We ran RPBE//rev-vdW-DF2 on the reaction NiCp(NO)* → Ni(cyclo[CCHCHCHCH])(NO)* + H* on Ni/Si-terminated NiSi(111) precovered with 4.3 I per nm² (1.16 nm² cell) (remark: the barrier may be too high, as the path starts above the reactants' lowest state; the layer rearranges into a higher form than its reference, and a lower one may exist) and found that its energy of the transition state relative to the gas-phase reactant is 2.29 eV and its energy of the transition state less that on the clean surface, both relative to the gas is 1.68 eV. We ran optB88-vdW//rev-vdW-DF2 on the decomposition of HCHO* into CH$_{2}$* and O* over Ir(111) with MeCp preadsorbed at 1.9 × 10¹⁴ cm⁻² (1.61 nm² cell) (remark: the same calculation in rev-vdW-DF2 missed its lab check on clean surfaces' barriers; any barrier to entering the layer is left out) and found that its energy of the transition state relative to the gas-phase reactant is -0.01 eV. We ran optB88-vdW//rev-vdW-DF2 on the decomposition of surface-bound CH$_{3}$OH to surface-bound CH$_{3}$O and H on Ru(10$\bar{1}$5) with 8.9 coadsorbed O atoms per nm² (1.35 nm² cell) (remark: the same calculation in rev-vdW-DF2 missed its lab check on clean surfaces' barriers; the layer rearranges into a higher form than its reference, and a lower one may exist; the search may have missed a lower arrangement of the layer; any barrier to entering the layer is left out) and found that its energy of the transition state relative to the gas-phase reactant is 0.25 eV. When the reaction Pt(CH3)2(CO)2* → Pt(CH3)(CO)2* + CH3* on Si-terminated PtSi(011) (axes b < a < c) precovered with 5.7 I per nm² (1.58 nm² cell) is calculated with RPBE//rev-vdW-DF2 (remark: the surface itself rearranges; the layer rearranges into a higher form than its reference, and a lower one may exist), the energy of the transition state relative to the gas-phase reactant is 3.70 eV. When the reaction Rh(hfac)(CO)2* → Rh(hfac)(CO)* + CO* on Rh(211) precovered with 5.6 CH3 per nm² (1.78 nm² cell, hfac: hexafluoroacetylacetonate) is calculated with RPBE//rev-vdW-DF2, the energy of the transition state relative to the gas-phase reactant is 2.54 eV and the energy of the transition state less that on the clean surface, both relative to the gas is 3.45 eV. When the reaction Ni(CH2CHCH2)(Cp)* → Ni(CH2CHCH)(Cp)* + H* on Ni-terminated δ-Ni2Si(100) (axes b < a < c) precovered with 3.8 Cl per nm² (1.05 nm² cell) is calculated with optB88-vdW//rev-vdW-DF2 (remark: the same calculation in rev-vdW-DF2 missed its lab check on clean surfaces' barriers; the barrier may be too high, as the path starts above the reactants' lowest state; the layer rearranges into a higher form than its reference, and a lower one may exist), the energy of the transition state relative to the gas-phase reactant is -1.80 eV. When the reaction Co(iPr-amd)2* → Co(CH3CH(CH2)NC(CH3)NCH(CH3)CH3)(iPr-amd)* + H* on Co/Si-terminated CoSi(100) precovered with 2.6 CH3 per nm² (1.56 nm² cell, iPr-amd: N,N'-diisopropylacetamidinate) is calculated with rev-vdW-DF2 (remark: this method missed its lab check on clean surfaces' barriers), the energy of the transition state relative to the gas-phase reactant is -2.27 eV. We ran RPBE//rev-vdW-DF2 on SiH$_{3}$N(CH$_{3}$)$_{2}$(ads) → SiH$_{2}$N(CH$_{3}$)$_{2}$(ads) + H(ads) on TaSi$_{2}$(10$\bar{1}$2) (Si termination, Cl precoverage 7.9 nm⁻²) (1.53 nm² cell) (remark: the layer has a lower arrangement that the search missed; the surface itself rearranges; the layer rearranges into a higher form than its reference, and a lower one may exist; may include a further rebuilding of the surface; any barrier to entering the layer is left out) and found that its energy of the transition state relative to the gas-phase reactant is 1.30 eV. When the Al(CH$_{3}$)$_{2}$Cl* → Al(CH$_{3}$)$_{2}$* + Cl* step on Al-terminated Al$_{3}$Ti(110) at a N(CH$_{3}$)$_{2}$ precoverage of 3.6 nm⁻² (1.4 nm² cell) is calculated with optB88-vdW//rev-vdW-DF2 (remark: the same calculation in rev-vdW-DF2 missed its lab check on clean surfaces' barriers; the layer rearranges into a higher form than its reference, and a lower one may exist; any barrier to entering the layer is left out), the energy of the transition state relative to the gas-phase reactant is -0.35 eV. When the reaction SiHCl3* → SiCl3* + H* on Si-terminated Mo3Si(110) precovered with 3.7 PF3 per nm² (1.35 nm² cell) is calculated with rev-vdW-DF2 (remark: this method missed its lab check on clean surfaces' barriers; any barrier to entering the layer is left out), the energy of the transition state relative to the gas-phase reactant is -0.13 eV. We ran RPBE//rev-vdW-DF2 on the reaction HCOOH* → COOH* + H* on Mo(321) precovered with 1.8 acac per nm² (1.67 nm² cell, acac: acetylacetonate) (remark: the layer has a lower arrangement that the search missed; any barrier to entering the layer is left out) and found that its energy of the transition state relative to the gas-phase reactant is -0.48 eV. When the bond-breaking step that turns adsorbed SiF$_{3}$N(CH$_{3}$)$_{2}$ into adsorbed SiF$_{2}$N(CH$_{3}$)$_{2}$ plus fluorine adatom on Co/Si-terminated CoSi$_{2}$(110) is calculated with RPBE//rev-vdW-DF2 (remark: the saddle is mainly another motion than the bond's breaking), the energy of the transition state relative to the gas-phase reactant is 1.17 eV.